We ran r2SCAN+rVV10 with HSE06 band edges on trigonal Pr2O3(01-11) deposited on chalcopyrite AgGaTe2(110) (remark: 4f levels left out) and found that its valence-band offset (film minus the substrate) is -2.32 eV and its conduction-band offset (film minus the substrate) is 1.81 eV.
We ran r2SCAN+rVV10 with HSE06 band edges on cation-ordered rock-salt Li3NbO4(100) deposited on tetragonal ZrO2(001) and found that its valence-band offset (film minus the substrate) is 0.419 eV and its conduction-band offset (film minus the substrate) is 0.210 eV.
We ran r2SCAN+rVV10 with HSE06 band edges on cubic Na2S(110) deposited on cubic CaTe(100) and found that its valence-band offset (film minus the substrate) is -1.59 eV and its conduction-band offset (film minus the substrate) is -0.0249 eV.
We ran r2SCAN+rVV10 with HSE06 band edges on rhombohedral AlF3(11-20) deposited on cubic PbSe(110), coincidence cell 2 and found that its valence-band offset (film minus the substrate) is -7.01 eV and its conduction-band offset (film minus the substrate) is 3.43 eV.
When cubic BaO(100) deposited on rhombohedral Ba2NF(10-14) is calculated with r2SCAN+rVV10 with HSE06 band edges, the valence-band offset (film minus the substrate) is -1.58 eV and the conduction-band offset (film minus the substrate) is -0.190 eV.
We ran r2SCAN+rVV10 with HSE06 band edges on Fm-3m NaBr(110) on I4/mmm Tb2O2Te(103) (remark: 4f levels left out) and found that its valence-band offset (film minus the substrate) is -3.08 eV and its conduction-band offset (film minus the substrate) is 0.496 eV.
When trigonal MgO2H2(0001) deposited on cubic Ge(100), coincidence cell 3 is calculated with r2SCAN+rVV10 with HSE06 band edges, the valence-band offset (film minus the substrate) is -1.67 eV and the conduction-band offset (film minus the substrate) is 4.21 eV.
When orthorhombic PdS2(001) deposited on orthorhombic BaZnF4(010) is calculated with r2SCAN+rVV10 with HSE06 band edges, the valence-band offset (film minus the substrate) is 3.83 eV and the conduction-band offset (film minus the substrate) is -2.43 eV.
When F-43m YPtSb(100) on Fm-3m AgBr(100) is calculated with r2SCAN+rVV10 with HSE06 band edges, the valence-band offset (film minus the substrate) is 1.78 eV and the conduction-band offset (film minus the substrate) is 0.474 eV.
When orthorhombic Ca3SiO(100) deposited on trigonal Si3N4(10-10) is calculated with r2SCAN+rVV10 with HSE06 band edges, the valence-band offset (film minus the substrate) is 2.61 eV and the conduction-band offset (film minus the substrate) is -2.98 eV.
When cubic SrZrO3(100) deposited on cubic Ge(100) is calculated with r2SCAN+rVV10 with HSE06 band edges, the valence-band offset (film minus the substrate) is -4.00 eV and the conduction-band offset (film minus the substrate) is 0.175 eV.
We ran r2SCAN+rVV10 with HSE06 band edges on orthorhombic perovskite NaMgF3(010) deposited on hexagonal GaN(11-20) and found that its valence-band offset (film minus the substrate) is -4.24 eV and its conduction-band offset (film minus the substrate) is 2.16 eV.
When hexagonal CdS(11-20) deposited on trigonal CaMg2N2(10-11) is calculated with r2SCAN+rVV10 with HSE06 band edges, the valence-band offset (film minus the substrate) is -0.886 eV and the conduction-band offset (film minus the substrate) is -2.00 eV.
When orthorhombic BaTiO3(010) deposited on tetragonal Bi2O2Se(103) is calculated with r2SCAN+rVV10 with HSE06 band edges, the valence-band offset (film minus the substrate) is -1.73 eV and the conduction-band offset (film minus the substrate) is 0.839 eV.
We ran r2SCAN+rVV10 with HSE06 band edges on monoclinic Ga4GeO8(201) deposited on cubic BeS(110) and found that its valence-band offset (film minus the substrate) is -1.95 eV and its conduction-band offset (film minus the substrate) is -1.78 eV.
We ran r2SCAN+rVV10 with HSE06 band edges on tetragonal SnO(001) deposited on tetragonal Ca2ZnN2(001) and found that its valence-band offset (film minus the substrate) is -0.157 eV and its conduction-band offset (film minus the substrate) is -1.51 eV.